Calculated properties

Task: estimate the GGA-PBEsol result for Mg₂La₂BiSbO (space group #63).
Answer: heat of formation -1.33 eV atom⁻¹

Q: What does r²SCAN give for neutral Hfᵢ in MnHfF₆ (space group #225) (32-atom cell)?
A: The largest displacement magnitude among host-lattice atoms is 0.261 angstrom.

Q: What does r²SCAN give for the (0 1 0) facet of Au₂Zn₃ (space group #43) (13.2 Å film)?
A: The average nearest-neighbor distance is 2.634 angstrom, the vertical distance between the film's topmost and bottommost nuclei is 11.97 angstrom and the min. internuclear distance is 2.578 angstrom.

Task: estimate the GGA-PBEsol result for Li4Tl2ICl5 (space group I-42m).
Answer: polycrystalline shear modulus in the Voigt-Reuss-Hill approximation 8.17 GPa, aggregate Young's modulus Y (VRH) 21.94 GPa, maximum zone-centre phonon frequency ω_max of the modelled cell 421.1 cm^-1, ΔE_mix vs. P4̄m2 Li₂TlI₃ and P4̄m2 Li₂TlCl₃ 28.17 meV atom⁻¹, Poisson's ratio (Voigt–Reuss–Hill average) 0.343 and polycrystalline longitudinal sound velocity 2.840 km s⁻¹

Task: estimate the r²SCAN result for the (1 0 0) facet of Cd₂SeTe (space group #129) (6.2 Å film).
Answer: average nearest-neighbor distance 2.732 angstrom, vertical distance between the film's topmost and bottommost nuclei 4.421 angstrom and min. internuclear distance 2.606 angstrom

Task: estimate the r²SCAN result for K substituting for Sr in Sr6TiO8 (space group Fm-3m) (1 in 12).
Answer: maximum local spin moment 0.202 Bohr magnetons

Q: What does MS0 give for the (0 0 1) facet of Ca₂ScO₃ (space group #71) (19.7 Å film) (remark: doubtful: it includes the strain energy of another functional's geometry)?
A: The surface energy per unit area is 0.61 J/m^2.

Task: estimate the r2SCAN+SOC result for Se_S (next to 1 Ag, 1 Sc and 2 Sn) in ScAgSnS₄ (space group #74) (1 in 16) (remark: doubtful: it includes the strain energy of another functional's geometry).
Answer: substitutional energy 0.24 eV

Q: What does TASK give for Ba₄NiSbO₈ (space group #10)?
A: The calculated width of the largest electronic gap close to EF is 1.942 eV and the calculated energy separation between the highest filled and lowest empty states is 0.503 eV.

Q: What does HSE06+D3(BJ) give for Sc_Zr (site 1 of 3) in Zr₅P₂Se₄ (space group #12) (1 in 15)?
A: The substitutional energy is -0.53 eV.

Task: estimate the r²SCAN result for Hf substituting for Ti (13-fold site) in Ti4MnCu (space group P4/mmm) (1 in 16).
Answer: unit-cell edge length a 2.991 angstrom, c lattice constant 10.07 angstrom, average of the 13 shortest interatomic distances from the doping site 2.844 angstrom and relative change in volume per atom 1.435 %

Q: What does r²SCAN give for Pb₂CN₂Cl₂ (space group #12)?
A: The compression modulus is 40 GPa.

Task: estimate the PET-OMat-S (machine-learned potential) result for a neutral Co vacancy (next to 3 Al and 9 Co) in Co5Al (space group P-62m) (36-atom cell, Al-rich).
Answer: formation enthalpy 1.29 eV

Q: What does DFT-LDA give for the (001) surface of Mo3IrPt2 (space group P2/m) (13.3 Å film) (remark: doubtful: it includes the strain energy of another functional's geometry)?
A: The surface energy per unit area is 2.96 J/m^2.

Task: estimate the GGA-PBEsol result for Y₂Sc₂CSb₂ (space group #139).
Answer: mean atomic volume 21.8 Å³/atom

Task: estimate the HSE result for Sb substituting for Pb in HPbOI (space group Pnma) (12.5% Sb).
Answer: unit-cell edge length a 7.974 angstrom, b-axis length 4.260 angstrom, c lattice constant 10.63 angstrom, average of the 3 shortest interatomic distances from the doping site 2.199 angstrom and relative change in volume per atom 0.847 %

Task: estimate the DFT-LDA result for Ti₄CO (space group #109) (remark: doubtful: it includes the strain energy of another functional's geometry).
Answer: heat of formation -1.50 eV atom⁻¹

Q: What does r²SCAN give for neutral V_I (site 1 of 4) in Rb₂FeI₄ (space group #4) (28-atom cell)?
A: The average displacement of first-nearest-neighbor atoms away from the defect site is 0.475 angstrom and the largest displacement magnitude among host-lattice atoms is 0.699 angstrom.

Q: What does r²SCAN give for Ga₅As₄Sb (space group #119)?
A: The unit-cell edge length a is 4.079 angstrom and the c lattice constant is 28.74 angstrom.

Q: What does r²SCAN give for Cs_Ba (next to 12 Ba) in Ba₃Sr (space group #187) (1 in 27)?
A: The substitutional energy is 0.56 eV.

Task: estimate the GGA-PBEsol result for Ge_Si (9-fold site) in MgRh₆Si₄ (space group #187) (1 in 12).
Answer: substitutional energy 1.01 eV

Task: estimate the r²SCAN result for Rh_Al in γ′-trinickel aluminide (1 in 8).
Answer: substitutional energy 2.13 eV

Q: What does r²SCAN give for YNiSi (space group I41md)?
A: The DOS near EF (about ±0.4 eV) is 0.663 states/eV per atom.

Q: What does MS0 give for Fr₃KCl₄ (space group #65)?
A: The heat of formation is -2.06 eV atom⁻¹.